Formula; Space group; Case; Functional; Result; measured
Cs3AgO; P63/mmc; -; DFT-HSE06; calculated E_gap 2.20 eV; -
BeAl2S4; I-4; -; DFT-HSE06; atomic volume 19.1 Å³ per atom; -
YBe2Si2; P-3m1; -; DFT-r2SCAN; calculated E_gap 0.00 eV; -
dipotassium ditelluride; P-62m; -; an independent-particle absorption spectrum (r2SCAN, shifted to HSE06's gap); "independent-particle electronic dielectric constant 4.42; polarization-dependent absorption edge shift 0.78 eV; calculated offset of the absorption edge above E_g 2.06 eV"; -
Nb3AsTe3; P63/m; -; r2SCAN+rVV10; "mass density 7.27 g/cm3; ΔE vs. competing phases -11 meV per atom; E_coh 5.05 eV per atom; total DOS at the Fermi energy 0.33 per eV per atom"; -
cobalt triphosphide; Im-3; -; r2SCAN, Reuss's bound at 300 K; bulk modulus (Reuss bound) at 300 K calculated with r²SCAN 152.4 GPa; bulk modulus 152 GPa (skutterudite)
ThAuSn; P63mc; -; DFT-r2SCAN; "mass density 12.01 g/cm3; ΔE vs. competing phases 74 meV per atom; E_coh 4.88 eV per atom; total DOS at the Fermi energy 0.64 per eV per atom"; -
barium orthotitanate; P21/c; temperature: 300; Boltzmann equation in PET-MAD, on a structure that the potential relaxed and DFT didn't; "ratio of coherences' conductivity κ_C to total lattice thermal conductivity at 300 K (Boltzmann equation, machine-learned force field) 33 %; 4ph share of the total scattering rate of heat-carrying phonons at 300 K (phonon BTE with an ML potential) 13 %; cutoff MFP giving half of the total lattice thermal conductivity at 300 K by the BTE with a machine-learned force field 8.1 nm"; -
Ti2CO; R-3m; -; r2SCAN+rVV10; "current spin polarization (I_maj − I_min)/(I_maj + I_min) 0.0 %; root-mean-square Fermi speed ⟨v_F²⟩^(1/2) 5.52 10⁵ m/s; ω_p,min over all directions 3.40 eV; resistivity–mean free path product 9.1 10⁻¹⁶ Ω m²; ρλ along the best axis 7.1 10⁻¹⁶ Ω m²; resistivity–mean free path product along the least favorable axis 20.7 10⁻¹⁶ Ω m²"; -
AgZnScS3; R3m; -; DFT-r2SCAN; formation energy -1.27 eV per atom; -
NaCaNi2O4; P2/m; -; DFT-r2SCAN; "mass density 4.88 g/cm3; ΔE vs. competing phases 65 meV per atom; E_coh 4.71 eV per atom; total DOS at the Fermi energy 0.43 per eV per atom"; -
RbAlF4; P4/mbm; -; DFT-HSE06; calculated E_gap 9.52 eV; -
TlHCl2; I4/mcm; -; DFT-r2SCAN; "mass density 4.65 g/cm3; ΔE vs. competing phases -12 meV per atom; E_coh 2.65 eV per atom"; -
CaRhGeH; P4/nmm; -; DFT-PBE; total magnetic moment per atom 0.00 Bohr magnetons per atom; -
CaLaOs4B4; P4/mmm; -; r2SCAN+rVV10; formation energy -0.33 eV per atom; -
MgSb2Te3I2; P-3m1; -; r2SCAN+rVV10; formation energy -0.53 eV per atom; -
mercury(I) oxide; C2/c; -; rev-vdW-DF2; calculated E_gap 0.29 eV; -
TlSr2BiS4; Cmmm; -; r2SCAN+rVV10; total magnetic moment per atom 0.00 Bohr magnetons per atom; -
YNb4TcRu4; R-3m; -; PBEsol with the coupling to phonons; electronic specific heat coefficient γ 44.63 mJ/(mol K²); -
Ca3Sb2I6; R-3m; -; DFT-r2SCAN; "minimum interband spacing to the next-higher band over near-edge electron states 1.17 eV; minimum VB1–VB2 splitting over states near the VBM 0.84 eV; avg. in-plane m_h* from r2SCAN 1.75 m_e"; -
CuBe2GaS4; I-42m; -; DFT-r2SCAN; total magnetic moment per atom 0.00 Bohr magnetons per atom; -
LuZrO3Cl; P4/nmm; -; DFT-HSE06; calculated direct band gap 5.68 eV; -
MgGeO2F2; Cmmm; -; DFT-HSE06; calculated direct band gap 5.73 eV; -
copper antimony disulfide; Pnma; -; a calculation of effective masses (r2SCAN on HSE06+D3's structure, without spin-orbit coupling); "hole effective mass in the lightest direction 1.78 m_e; largest principal effective mass of holes 2.78 m_e; splitting between the top two valence bands at the VBM 0.13 eV; minimum interband spacing to the next-higher band over near-edge electron states 0.00 eV; minimum VB1–VB2 splitting over states near the VBM 0.00 eV; absolute CBM offset between spin channels 0.00 eV"; -